Computed values

Calculations on substitutional W on an Ga site with added H near the amorphous HfO₂/amorphous InGaZnO₄ interface (2.8 Å into the amorphous InGaZnO4 from interface 1) with HSE06 hybrid DFT (remark: one site in one model; includes a wider rearrangement of the stack; an unsure charge correction; not checked against measurements) yield a H binding energy relative to interstitial H 5.8 Å into a-InGaZnO₄, positive if bound, E_F at the VBM of a-InGaZnO₄ of 0.51 eV and a binding energy (positive if bound) relative to interstitial H 5.8 Å into the amorphous InGaZnO₄, Fermi level at the CBM of amorphous InGaZnO₄ of 0.51 eV.